[DFT-r2SCAN] HfTi2AlN (Cmcm): ε2 at 3 eV excluding the intraband (Drude) term = 14, ε2 at 5 eV excluding the intraband (Drude) term = 7.7
[DFT-r2SCAN] BaCaMg (I4mm): ε2 at 0.5 eV excluding the intraband (Drude) term = 67, ε2 at 0.75 eV excluding the intraband (Drude) term = 39, ε2 at 1 eV excluding the intraband (Drude) term = 31, ε2 at 1.25 eV excluding the intraband (Drude) term = 23, ε2 at 1.5 eV excluding the intraband (Drude) term = 12, ε2 at 2 eV excluding the intraband (Drude) term = 7.1
[DFT-r2SCAN] CsPd2Hg (R-3m): ε2 at 3 eV excluding the intraband (Drude) term = 4.4, ε2 at 5 eV excluding the intraband (Drude) term = 3.1
[DFT-r2SCAN] ordered LaZn2Ge0.5Si1.5 (P-4m2): ε2 at 3 eV excluding the intraband (Drude) term = 19, ε2 at 5 eV excluding the intraband (Drude) term = 7.2
[DFT-r2SCAN] AgCu2SiSe4 (I-42m): ε2 at 3 eV excluding the intraband (Drude) term = 2.7, ε2 at 5 eV excluding the intraband (Drude) term = 7.9
[DFT-r2SCAN] V2NiB2 (P4/mbm): ε2 at 0.5 eV excluding the intraband (Drude) term = 70, ε2 at 0.75 eV excluding the intraband (Drude) term = 36, ε2 at 1 eV excluding the intraband (Drude) term = 30, ε2 at 1.25 eV excluding the intraband (Drude) term = 32, ε2 at 1.5 eV excluding the intraband (Drude) term = 28, ε2 at 2 eV excluding the intraband (Drude) term = 22
[DFT-r2SCAN] ScHfPd4Ga2 (P-6m2): ε2 at 0.5 eV excluding the intraband (Drude) term = 73, ε2 at 0.75 eV excluding the intraband (Drude) term = 29, ε2 at 1 eV excluding the intraband (Drude) term = 23, ε2 at 1.25 eV excluding the intraband (Drude) term = 16, ε2 at 1.5 eV excluding the intraband (Drude) term = 11, ε2 at 2 eV excluding the intraband (Drude) term = 7.3
[DFT-r2SCAN] YbSe2 (P4/nmm): ε2 at 3 eV excluding the intraband (Drude) term = 1.4, ε2 at 5 eV excluding the intraband (Drude) term = 9.0